formula; space group; functional; remark; result
InGaAl2Sb2As2; Cm; M06-2X; -; calculated VBM–CBM gap 3.45 eV
NbS2F2; P-1; DFT (LDA); doubtful; orientationally averaged effective hole mass (harmonic average) 3.515 m_0